We ran DFT (LDA) on a neutral chlorine-site vacancy in a sheet of CoCl3 (32-atom host supercell) (remark: doubtful) and found that its ionisation energy is 5.95 eV.